Compound & System & Method & Cell volume normalised by the number of cation sites [Å^3] \\
\hline
vacancy-compensated Hf-doped zinc-blende Al$_{0.67}$Sc$_{0.33}$N (Hf on 12.5% and vacancies on 4.17% of cation sites) & cell and ions relaxed to zero stress, single Al$_{24}$Sc$_{16}$Hf$_{6}$N$_{48}$ SQS cell & r²SCAN+rVV10 & 24.64 \\